We ran r2SCAN+U+rVV10 shifted to the HSE06 gap on MnPaCl6 in P-31m and found that its RI at 589 nm (polarization ⊥ c) is 1.76 and its c-axis refractive index at 589 nm is 1.96.
When triclinic Ag<sub>2</sub>TeS in P1 is calculated with r2SCAN+rVV10 shifted to the HSE06 gap, the refractive index at 589 nm for light polarized at 43° to b is 3.37, the refractive index (589 nm, 38° from c) is 3.87 and the index of refraction at 8° to the a-axis for a wavelength of 589 nm is 3.96.
When monoclinic K<sub>3</sub>Pu<sub>2</sub>TiS<sub>6</sub> in C2/m is calculated with r2SCAN shifted to the HSE06 gap, the refractive index along c* at a wavelength of 589 nm is 2.21, the index of refraction at 28° to the a-axis for a wavelength of 589 nm is 3.21 and the refractive index at 589 nm for light polarized at 28° to b is 3.46.
We ran r2SCAN shifted to the HSE06 gap on orthorhombic Y<sub>2</sub>Zr<sub>24</sub>O<sub>51</sub> in Pmm2 and found that its a-axis refractive index at 589 nm is 2.24, its b-axis refractive index at 589 nm is 2.23 and its c-axis refractive index at 589 nm is 2.13.
We ran r2SCAN shifted to the HSE06 gap on orthorhombic Tm(SeO<sub>3</sub>)Cl in Pnma and found that its a-axis refractive index at 589 nm is 1.77, its b-axis refractive index at 589 nm is 1.82 and its c-axis refractive index at 589 nm is 1.87.
We ran r2SCAN shifted to the HSE06 gap on Li6AsS5I in Cc and found that its index of refraction at 5° to the a-axis for a wavelength of 589 nm is 2.10, its refractive index approximately perpendicular to (001) at a wavelength of 589 nm is 2.11 and its b-axis refractive index at 589 nm is 2.12.
We ran r2SCAN shifted to the HSE06 gap on monoclinic KTlHg<sub>2</sub>F<sub>8</sub> in P2/m and found that its b-axis refractive index at 589 nm is 1.66, its index of refraction at 32° to the a-axis for a wavelength of 589 nm is 1.70 and its refractive index (589 nm, 37° from c) is 1.75.
When monoclinic C<sub>10</sub>H<sub>8</sub>Br<sub>2</sub>N<sub>2</sub>Zn in C2/c is calculated with r2SCAN+rVV10 shifted to the HSE06 gap, the refractive index (589 nm, 24° from c) is 1.64, the b-axis refractive index at 589 nm is 1.93 and the index of refraction at 13° to the a-axis for a wavelength of 589 nm is 2.08.